We ran r2SCAN on La4Mg3Ni2 in P2/m, no. 10 and found that its Im ε_inter at ħω = 0.5 eV is 68, its Im ε_inter at ħω = 0.75 eV is 53, its Im ε_inter at ħω = 1 eV is 39, its Im ε_inter at ħω = 1.25 eV is 27, its Im ε_inter at ħω = 1.5 eV is 21 and its Im ε_inter at ħω = 2 eV is 18.